Nb2AsP in Imm2, +3% uniaxial strain along [010] / PBEsol / density of states within about 0.2 eV of the Fermi energy 0.172 states/eV per atom / strain-induced change in total energy 9.258 meV/atom / σ_uniaxial (tensile > 0) 6.220 GPa